According to ωB97M-V//ωB97X-D3(BJ), the insertion channel of the gas-phase SiF2 + RhH(CO)4 reaction leading to Rh(SiHF2)(CO)4 (remark: this method missed its lab check on transition metals' reaction enthalpies) has a reaction enthalpy at 298 K of -173.4 kJ/mol, a Gibbs energy of reaction at 100 °C and 1 bar of -110.1 kJ/mol, a Gibbs energy of reaction at 200 °C and 1 bar of -92.4 kJ/mol, a Gibbs energy of reaction at 300 °C and 1 bar of -74.7 kJ/mol and a Gibbs energy of reaction at 400 °C and 1 bar of -57.1 kJ/mol. At the PBE0-D3(BJ)//ωB97X-D3(BJ) level, the gas-phase proton-transfer reaction SiH2I2 + CH3CH2OH → SiH2IOCH2CH3 + HI shows a reaction enthalpy at 298 K of -19.3 kJ/mol.